Computed values

Compound  Space group  Case  observed  Functional  Remark  Result
HfWO4  P4/mmm  +1.5% axial strain along [001] at fixed cross-section  -  GGA-PBEsol  -  N(E) within ~0.2 eV of E_F 0.774 states/eV per atom; strain energy 3.694 meV/atom; longitudinal stress in uniaxial tension (+) or compression (−) 7.998 GPa
MnCoPd3Ni3  P-4m2  -  -  GGA-PBEsol  -  N(E) within ~0.2 eV of E_F 1.081 states/eV per atom; spin polarization near E_F -67.84 %; largest local spin magnetic moment μ_spin 3.578 μB
A15 V3Si  Pm-3n  -1% biaxial strain in the (111) plane  -  GGA-PBE  -  N(E) within ~0.2 eV of E_F 1.465 states/eV per atom; strain energy 1.618 meV/atom; mean in-plane stress σ_∥ (positive = tensile) -2.545 GPa
PtNi3Ge4  Pm  lattice parameters set to PtNi3Si4 values  -  GGA-PBE  -  N(E) within ~0.2 eV of E_F 0.278 states/eV per atom
MoReS4  -  two-dimensional structure, -1.6% equibiaxial in-plane strain  -  GGA-PBEsol  doubtful: the average over energy may be far from the value at the Fermi level itself, and can even change the other way  N(E) within ~0.2 eV of E_F 0.491 states/eV per atom
κ-Co3AlC  -  -  -  TPSS  doubtful: the average over energy may be far from the value at the Fermi level itself, and can even change the other way  N(E) within ~0.2 eV of E_F 0.530 states/eV per atom
B19 MoIr  -  -  -  r²SCAN+rVV10  -  N(E) within ~0.2 eV of E_F 0.661 states/eV per atom; average electron speed at the Fermi level 5.865 10⁵ m/s
In  I4/mmm  -  C11 45 GPa, C12 39.44 GPa (tetragonal), C13 41.5 GPa (body-centered tetragonal, single crystal, 298 K, adiabatic), C33 45.15 GPa (tetragonal, single crystal, 300 K, adiabatic)  LDA  -  N(E) within ~0.2 eV of E_F 0.430 states/eV per atom; average electron speed at the Fermi level 15.42 10⁵ m/s; single-crystal elastic constant C11 57.80 GPa; single-crystal elastic constant C12 43.67 GPa; single-crystal elastic constant C13 47.53 GPa; single-crystal elastic constant C33 52.95 GPa